{"formula": "sphalerite ZnTe", "case": "Co_i center, in the growth that favours it most, with chemical potentials relative to the elements of 0 eV for Co", "xc": "r²SCAN+rVV10 with HSE06 band edges", "remark": "a lower state may be missing; the defect may not keep this charge in a larger cell; not checked against measurements", "formation energy with Fermi level at valence band top (charge -3) [eV]": 10.21}
{"formula": "diamond cubic Si", "sg": "Fd-3m", "case": "interstitial W, in the growth that favours it most, with chemical potentials relative to the elements of -0.93 eV for W", "xc": "r²SCAN with HSE06 band edges", "remark": "a lower state may be missing; the defect may not keep this charge in a larger cell; an unsure finite-size correction; not checked against measurements", "formation energy with Fermi level at valence band top (charge +3) [eV]": 4.62}
{"formula": "zinc-blende AlP", "sg": "F-43m", "case": "N on P's site, in the growth that favours it most, with chemical potentials relative to the elements of -1.76 eV for N and 0 eV for P", "xc": "r²SCAN with HSE06 band edges", "remark": "not checked against measurements", "formation energy with Fermi level at valence band top (charge 0) [eV]": 1.79, "formation energy with Fermi level at valence band top (charge -1) [eV]": 4.54, "formation energy with Fermi level in mid gap [eV]": 1.79}
{"formula": "tetragonal rutile SnO2", "case": "Ge_Sn center, in the growth that favours it most, with chemical potentials relative to the elements of -3.25 eV for Ge and -3.41 eV for Sn", "xc": "r²SCAN with HSE06 band edges", "remark": "not checked against measurements", "formation energy with Fermi level at valence band top (charge +2) [eV]": 0.50, "formation energy with Fermi level at valence band top (charge 0) [eV]": 0.53, "formation energy with Fermi level in mid gap [eV]": 0.53}
{"formula": "ZrSiO4", "sg": "I4_1/amd", "case": "Y_Si center, in the growth that favours it most, with chemical potentials relative to the elements of -8.33 eV for Y and -7.11 eV for Si", "xc": "r²SCAN with HSE06 band edges", "remark": "not converged with the cell's size; not checked against measurements", "formation energy with Fermi level at valence band top (charge +3) [eV]": 2.44, "formation energy with Fermi level at valence band top (charge +2) [eV]": 2.77, "formation energy with Fermi level at valence band top (charge -1) [eV]": 7.36, "formation energy with Fermi level in mid gap [eV]": 4.13}
{"formula": "MgO", "sg": "Fm-3m", "case": "vanadium replacing magnesium, in the growth that favours it most, with chemical potentials relative to the elements of -0.08 eV for V and -1.49 eV for Mg", "xc": "r²SCAN with HSE06 band edges", "remark": "an unsure finite-size correction; not checked against measurements", "formation energy with Fermi level at valence band top (charge +3) [eV]": -6.70}
{"formula": "ZnInGaO4", "sg": "R3m", "case": "B_O center, on the 3a site with 3 Ga neighbours at a mean 1.91 Å, in the growth that favours it most, with chemical potentials relative to the elements of -2.19 eV for B and -3.07 eV for O", "xc": "r²SCAN with HSE06 band edges", "remark": "an unsure finite-size correction; not checked against measurements", "formation energy with Fermi level at valence band top (charge +4) [eV]": -4.47}
{"formula": "c-BP", "case": "W_i center, in the growth that favours it most, with chemical potentials relative to the elements of -0.32 eV for W", "xc": "r²SCAN with HSE06 band edges", "remark": "a lower state may be missing; the defect may not keep this charge in a larger cell; an unsure finite-size correction; not checked against measurements", "formation energy with Fermi level at valence band top (charge +3) [eV]": 6.93}